crystal; symmetry; case; method; mean radial displacement of the defect's first coordination shell (positive outward) [Å]; largest atomic shift in the host crystal [Å]
Ga₂Al₃PAs₄; R3m; neutral As-on-P antisite (As_P), 70-site supercell; HSE06; 0.064; 0.069